We ran ωB97M-V/SMD//B3LYP-D4 on the second transition state in the aqueous cleavage of the Ga-Sb bond of GaCl2(H2O)-SbH2 (a cluster model of GaSb) by OH⁻ (3 further explicit waters, etchant at 1 mol/L, hydrolysis; at this point: H transfer) and found that its intrinsic atomic orbital charge on the central Ga is 1.06 e and its intrinsic atomic orbital charge on the leaving Sb is -0.22 e. When the SiCl(CH3)3···SiHCl reactant complex on the gas-phase insertion pathway to CH3Si(CH3)2SiHCl2 (total electron spin 0) is calculated with ωB97M-V//ωB97X-D3(BJ) (remark: not checked against measurements), the enthalpy at 298 K relative to the separated reactants is -33.7 kJ/mol. We ran RPBE on r²SCAN geometries on Os on C's site in Ta2AlC (P63/mmc) (remark: not checked against measurements; the whole cell distorts, so it may depend on the cell's size) and found that its solution energy (against bulk Os and diamond) is 5.74 eV. We ran rev-vdW-DF2 on an ordered monolayer of the thiol C6HF5S (R-SH → RS* + ½ H2, R = pentafluorophenyl) on bare Ru(0001) substrate (areal density 3.17 nm⁻², 2-molecule supercell) (remark: this kind of calculation missed its lab check; such changes were mostly too negative; a ring has leant over, and binds through its carbons) and found that its change in work function on coating is 0.14 eV. When the reaction Si-C + HBr → Si-Br + H-C of one molecule with one Si-C bond in SiOCN glass (H atomic fraction 11%, model stoichiometry Si40O40N18C10H14) (one 1.98 Å bond taken as a low-TS, low-product site, its attacked Si bound to 2 O, 1 N and 1 C and its leaving C bound to 2 H and 2 Si at 97°, 109° and 140° to the bond) is calculated with r²SCAN on r²SCAN+rVV10 geometries (remark: barely checked against measurements; the glass is a bond-switching model; probably about 0.2 eV too low, to judge by coupled cluster on molecules), the transition-state energy (relative to the free gas and the empty glass) is 0.81 eV and the activation barrier (from the molecule's lowest state beside the bond) is 1.09 eV. When Si on Ru's site in Ru2Al3 (I4/mmm) (rich limits set by the pure elements or spontaneous vacancies, ignoring other compounds) is calculated with PBEsol on r²SCAN geometries (remark: not checked against measurements; may not be converged with the cell's size), the solution energy (Ru-rich, Si from bulk Si) is 1.80 eV and the solution energy (Al-rich, Si from bulk Si) is 0.12 eV. When a C dopant on an O site in hafnium dioxide (Pca21) (oxygen site having 4 hafnium neighbours, mean distance 2.18 Å, excess of spin-up over spin-down worth 0 μB at charge +2 and 1 μB at charge +1, charge +2 relaxed to a metastable form) is calculated with DD-r²SCAN, the transition level above valence band (+2/+1) is 2.97 eV and the transition level below conduction band (+2/+1) is 3.90 eV. When MgZnO2 in space group Pmc2₁ doped to 1.3×10²¹ cm⁻³ with Sb on the Zn sublattice (6.25% of sites) (chemically ordered alloy, neutral supercell dopants, host r2SCAN lattice constants, m site symmetry, SOC neglected) is calculated with HSE06 on r²SCAN geometries (remark: this method missed its lab check; another form is close in energy, and other methods may prefer it; the mass is rough, as the band is strongly mixed), the optical effective mass of the electrons is 0.618 m_e and the unscreened plasma energy is 1.72 eV. When Cu(hfac)(cod) adsorbed on Al-terminated θ-CuAl2(001) precovered with 13.7 H per nm² (1.83 nm² cell, cod: 1,5-cyclooctadiene, hfac: hexafluoroacetylacetonate) is calculated with rev-vdW-DF2 (remark: this method missed its lab check on clean surfaces; the surface itself rearranges; the layer rearranges into a higher form than its reference, and a lower one may exist; an adsorbed state may be short-lived; it may split as it lands; may include a further rebuilding of the surface), the adsorption energy (negative if bound) is -3.09 eV. We ran G0W0@ωB97X-D3(BJ)//ωB97X-D3(BJ) on gaseous BMe(AsH3) (name: (arsine)(methyl)boron) (remark: not checked against measurements; a ground state's spin is unsure) and found that its binding energy of occupied level 6 (counted from the highest, with levels of like energy grouped) is 20.5 eV and its binding energy of occupied level 7 (counted from the highest, with levels of like energy grouped) is 23.4 eV. When the recoil ejection of N from the surface of bare cubic TaN(100) (kick 25° from the outward normal at a random open azimuth to the N atom, which has 5 N-Ta bonds to the surface and is outermost, 0.77 nm² cell at 0 K, one trajectory after a recoil of 10.02 eV) is calculated with r²SCAN molecular dynamics, the kinetic energy of the N along the normal (at 5.43 fs) is 7.58 eV, the kinetic energy of the N along the normal (at 10.38 fs) is 6.18 eV, the kinetic energy of the N along the normal (at 15.91 fs) is 4.11 eV, the kinetic energy of the N along the normal (at 23.6 fs) is 2.17 eV, the kinetic energy of the N along the normal (at 35.5 fs) is 0.97 eV and the kinetic energy of the N along the normal (at 50.67 fs) is 0.47 eV. We ran r²SCAN+rVV10 on the reaction Hf-N + H2 → Hf-H + H-N of one molecule with one Hf-N bond in amorphous Hf2Si2O5N2 (at one 2.01 Å bond picked for a low transition state, with the attacked Hf bonded to 3 O and 2 N, and the leaving N to 4 Hf at angles of 96°, 103° and 151° to the bond, in the product) (remark: a learned potential made the glass; other bonds change too; the attacked bond doesn't fully break) and found that its Bader charge of the attacked Hf is 2.45 e, its Bader charge of the leaving N is -1.62 e, its Bader charge of the molecule's attacking H is -0.56 e and its Bader charge of the transferred H is 0.37 e. We ran ωB97M-V/SMD//B3LYP-D4 on the cleavage of the Hf-O bond in HfF3-OSi(OH)3 (a model cluster for Hf silicate) by aqueous HCl (extra explicit H2O: 3, etchant: 1 mol/L, preassociated, pathway: metal binds incoming ligand first) (remark: this method missed its lab check; includes the metal's uptake of water; the metal may hold too few waters; forms with a further bridge, which can be much lower, were left out) and found that its Gibbs energy of the reactant complex relative to the separated reactants (25 °C) is -82.2 kJ/mol, its Gibbs energy of the first transition state relative to the separated reactants (Hf-Cl forms, 25 °C) is -43.1 kJ/mol, its Gibbs energy of the first intermediate relative to the separated reactants (with the bond whole and a new group other than water on the metal, 25 °C) is -70.2 kJ/mol, its Gibbs energy of the second intermediate relative to the separated reactants (with the bond whole and a new group other than water on the metal, 25 °C) is -75.1 kJ/mol and its Gibbs energy of the third transition state relative to the separated reactants (Hf-O breaks, 25 °C) is -57.6 kJ/mol. We ran RPBE on r²SCAN geometries on an extra Pt atom in amorphous W64B20N16 (relaxed from the largest voids, mean over sites) (remark: not checked against measurements; a learned potential made the glass) and found that its solution energy (against bulk Pt) is 0.32 eV. We ran HSE06 hybrid DFT on interstitial Ag in Zn2SnO4 (P4122) (remark: the guest may have taken a host atom's site) and found that its distance from the Ag atom to its nearest neighbour, O (charge +3) is 1.98 Å. We ran HISS on a Ga vacancy near the interface between Al2SiO5 and GaN(0001) (depth 0.8 Å in GaN, interface 1 = Ga-polar (0001) GaN meeting Al2SiO5, 3 N + 1 O nearest neighbours) (remark: one site in one model; the defect moves or rebonds away from this site; includes a wider rearrangement of the stack; not converged with the cell's size; the same calculation in HSE06 missed its lab check) and found that its transition level above valence band of GaN (+4/+3) is 0.60 eV and its transition level above valence band of GaN (+3/+1) is 1.69 eV. When substitutional Pd at the Al site 2.2 Å below the Al/Rh-terminated RhAl(110) surface is calculated with r²SCAN+rVV10 on rescaled rev-vdW-DF2 geometries (remark: the same calculation in rev-vdW-DF2 missed its lab check on pure metals), the substitution energy (Pd taken from solid Pd, Al returned to solid Al) is 2.92 eV and the segregation energy (from the like site 4.3 Å deep, negative if this site is favored) is 0.13 eV. When Hf on Al's site next to interstitial H in wurtzite AlN (P63mc) (charge -1, spin 1/2, about C1 symmetry, nucleus: Al with 4 N at 1.87 to 1.92 Å, 2.97 Å from the atom with the most spin) is calculated with HSE06 hybrid DFT, the quadrupole coupling eQVzz/h of ²⁷Al is -1.96 MHz, the field-gradient asymmetry η is 0.65, the net spin on the atom (in its Voronoi cell) is 0.119 electrons, the net s spin on the atom (in its PAW sphere) is 0.002 electrons, the net p spin on the atom (in its PAW sphere) is 0.014 electrons and the net d spin on the atom (in its PAW sphere) is 0.013 electrons. When a bilayer of GaSe-type Ga2SSe (S-Ga-Ga-Se from the bottom) on ZrS2 sliding from AbC AbbA to AbC BccB stacking (site letters run upward, cations lowercase and anions uppercase, layers constrained to equal in-plane lattice constants) is calculated with r²SCAN+rVV10 (remark: not checked against measurements), the interlayer binding energy (in AbC AbbA stacking) is 16.21 meV/Å², the sliding barrier (out of AbC AbbA stacking) is 20.60 meV per unit cell, the sliding barrier per area (out of AbC AbbA stacking) is 1.766 meV/Å² and the sliding barrier (out of AbC BccB stacking) is 8.07 meV per unit cell. We ran PBEsol on rescaled r²SCAN geometries on an extra O atom in amorphous Ni50Ta50 (in one cell, at the highest saddle of the easiest endless path, with nearby atoms Ni 1.87, Ta 2.01, Ta 2.05, Ta 2.12 Å away, without zero-point energy) (remark: not checked against measurements; for H in metallic glasses such barriers are mostly above the measured ones; a learned potential made the glass) and found that its activation energy of permeation (per atom, from triplet O2 gas) is -1.84 eV. When the 24 In atoms in non-crystalline In–Ga–Zn oxide with [In]:[Ga]:[Zn] = 2:1:3 (melt-quench model no. 6, without defects) is calculated with r2SCAN meta-GGA (remark: such values missed their lab check, which had only other elements; a learned potential made the glass), the mean size of the quadrupole coupling C_Q of ¹¹⁵In (over all) is 204 MHz, the mean size of the quadrupole coupling C_Q of ¹¹⁵In (over the 7 bonded to 5 O) is 223 MHz and the mean size of the quadrupole coupling C_Q of ¹¹⁵In (over the 16 bonded to 6 O) is 187 MHz. When a surface O atom (bonded to H and Ta, and to Ti of the adsorbate; donating an H bond to O; 1.2 Å below the adsorbate-free surface's top heavy atom) beside the adsorbed product of the step O-H* + TiCl4 → O-TiCl3* + HCl on amorphous Ta2O5 bearing 4.7 OH groups per square nanometer (at a coverage of 0.79/nm²) is calculated with r²SCAN+rVV10 (remark: one small patch, and a learned potential made the glass; the surface is metastable, as it has a lower form; the product may have lower forms), the bond length O-H is 0.98 Å, the bond length O-Ta is 2.07 Å, the bond length O-Ti (to the adsorbate) is 2.01 Å and the hydrogen-bond length from H to its acceptor (donated to O) is 1.96 Å. When a Ga atom (bonded to 4 O; 3.18 Å from the defect) at an O vacancy (charge 0; the missing O was bonded to 2 Ga and 1 Zn; nearest metals Ga at 0.9 Å, Ga at 2.0 Å, Zn at 2.2 Å, Zn at 2.9 Å and Ga at 3.2 Å) in amorphous In-Ga-Zn oxide (In:Ga:Zn = 2:3:1) is calculated with LAK on r²SCAN geometries (remark: such values missed their lab check; a learned potential made the glass; includes a lasting rearrangement of the glass), the quadrupole coupling C_Q of ⁷¹Ga is 15.6 MHz. When Mn substitutionals on Si sites at the (131) TB in C54 TiSi2 (1.37 at./nm² of solute, a < b < c) is calculated with DFT (PBEsol) (remark: not checked against measurements), the segregation energy from the same sort of site in bulk TiSi2 (negative if bound) (most stable site) is -0.82 eV.